ordered W0.5Mo0.5O3 (P4mm) by DFT-PBEsol => cell volume per atom 13.9 Å3/atom
Fe5Ni (C2/m) by DFT-PBEsol => cell volume per atom 11.1 Å3/atom